Calculated properties

ωB97X-D3(BJ) run on gaseous ScH(NHMe)2⁻, doublet, anion of: hydridobis(methylamido)scandium finished: Sc–H interatomic distance (central atom to ligand) = 1.915 Å, Sc–N interatomic distance (central atom to ligand) = 2.033 Å, smallest H–Sc–N bond angle = 108 deg, largest H–Sc–N bond angle = 116 deg, ∠N–Sc–N = 108 deg
r2SCAN meta-GGA run on amorphous InGaZnO4 of low density (5.53 g/cm³), O atom (bonded to 2 Ga and 1 Zn at 1.85 to 1.93 Å), defect-free, quenched sample 2 (remark: such values missed their lab check; a learned potential made the glass) finished: ¹⁷O QCC (C_Q) = 5.05 MHz, quadrupolar asymmetry parameter ηQ = 0.33
r²SCAN+rVV10 run on bare Cu(111), O atom (in CO; bonded to C) of reacted Cr(CO)6 (split into C5CrO5 (on Cu) and CO (on Cu)), coverage 1.14 per nm² (remark: other products may be lower) finished: O-C bond distance = 1.14 Å, height above the topmost non-hydrogen atom of the adsorbate-free surface = 3.1 Å
transition-state theory on optB88-vdW//r²SCAN+rVV10 run on clean W(110) surface, tetrakis(ethylmethylamido)hafnium adsorbed on a full inhibitor layer of pyridine (bound by pyridine → C5H4N* + ½ H2; 4.7 per nm²), A = 1.48 nm² per cell (remark: not checked against measurements; with estimated vibrations) finished: log10 of the first-order rate constant for molecular desorption in s⁻¹ at 150 °C = 10.6, log10 of the first-order rate constant for molecular desorption in s⁻¹ at 250 °C = 12.5
ωB97M-V//ωB97X-D3(BJ) run on bond scission in a free W(CO)₅(OH₂) molecule to form W(CO)₄(OH₂) and CO (remark: not checked against measurements) finished: bond dissociation energy (BDE) at 0 K = 1.57 eV
transition-state theory on rev-vdW-DF2//r²SCAN+rVV10 run on bare Ru(0001), reaction Mo(NtBu)2(NMe2)2 → C12H29MoN4* + H* (by C-H scission; Mo(NtBu)2(NMe2)2 = bis(tert-butylimido)bis(dimethylamido)molybdenum), 1.57 nm² cell, gas at 10 Pa (remark: this method missed its lab check on sticking probabilities; with estimated vibrations) finished: base-10 logarithm of the per-site net rate in s⁻¹ at 150 °C, assuming no competing reactions = 4.2, base-10 logarithm of the per-site net rate in s⁻¹ at 250 °C, assuming no competing reactions = 4.1, base-10 logarithm of the per-site net rate in s⁻¹ at 350 °C, assuming no competing reactions = 4.1, base-10 logarithm of the per-site net rate in s⁻¹ at 450 °C, assuming no competing reactions = 4.0
r2SCAN meta-GGA run on Ru2Si (space group Pnma), Ru on Si's site paired with one Si vacancy (remark: not checked against measurements; its lowest form is Ru vacancy plus 2 × Ru on Si's site; a lower path may exist) finished: migration volume for diffusion along [100] = 6.9 Å^3, Vineyard attempt frequency along a = 150 THz, magnitude of the imaginary frequency at the saddle point for migration along a = 5.4 THz
DFT (PBEsol) run on surface vacancy V_Zr on Si/Zr-terminated ZrSi₂(001) (C49 phase), ideal, unreconstructed surface (remark: not checked against measurements; its lowest form is Si vacancy plus Si on Zr's site; a lower form of the defect may exist; this ideal face wouldn't be stable in equilibrium) finished: effective formation energy at 300 °C relative to the stoichiometric bulk crystal = 0.68 eV
r²SCAN ΔSCF on r²SCAN+rVV10 geometries run on Mo(110)-(2×1) with 0.5 ML of O in threefold hollow sites, C atom (in C9H17N2Zr; bonded to 3 H and N; one of 4 alike) of reacted ZrCp(NMe2)3 (split into C9H17N2Zr (on Mo and O) and C2H6N (on Mo)), at a coverage of 0.89/nm² (remark: its lab check passed, but had no case like this; other products may be lower) finished: C 1s XPS peak position on a Fermi-referenced binding-energy scale calibrated with one measured line = 285.19 eV
LAK on r²SCAN geometries run on amorphous Ga-Zn-O with Ga:Zn = 5:1, Ga atom (neighbours O at 1.82, 1.82 and 1.90 Å; H at 1.98 Å; nearest metal Ga at 2.73 Å; 1.61 Å from the defect) at an O vacancy holding one H (charge 0; as H on metal; the missing O was bonded to 3 Ga and 1 Zn; nearest metals Ga at 1.6 Å, Ga at 1.9 Å, Ga at 2.3 Å, Zn at 2.7 Å and Ga at 3.4 Å) (remark: a learned potential made the glass; this form is never the stable one in HSE06) finished: spin-up minus spin-down s-electron count in the atomic PAW sphere = 0.025 electrons, p-orbital spin population in the atom's PAW sphere = 0.043 electrons, d spin density integrated over the atom's PAW sphere = 0.018 electrons
transition-state theory on ωB97M-V//PBE0-D3(BJ) run on gas-phase reaction Hf(MeCp)2Me(OMe) + HF → Hf(MeCp)MeF(OMe) + MeCpH (remark: not checked against measurements; the barrier from the reactants' complex may be much higher) finished: log10(k_obs/s⁻¹) under pseudo-first-order conditions, 100 Pa co-reactant, 200 °C = -2.8, log10(k_obs/s⁻¹) under pseudo-first-order conditions, 100 Pa co-reactant, 300 °C = -1.9, log10(k_obs/s⁻¹) under pseudo-first-order conditions, 100 Pa co-reactant, 400 °C = -1.3
r²SCAN+rVV10 run on freestanding Hf₀.₅Zr₀.₅O₂ membrane with (100) faces and 6 cation layers, derived from the monoclinic P21/c polymorph, Hf/Zr/Hf/Zr plane sequence, 1 O replaced per side per 27 Å² cell, with 2 Cl for every O removed (remark: not checked against measurements) finished: surface formation energy (mean of both faces, relative to the crystal and free HCl and H2O at 0 K) = 1.13 J/m², energy with respect to the bulk monoclinic (P21/c) phase and isolated HCl and H₂O molecules at 0 K = 321.3 meV per cation, ΔE_rxn per O exchanged for 2 Cl (clean-slab reference, HCl consumed, H₂O formed, negative if favored) = -1.607 eV, magnitude of the vacuum-level step across the film = 0.00 eV, IE shift vs. bare film (from bulk Ev, avg. of both faces) = 1.18 eV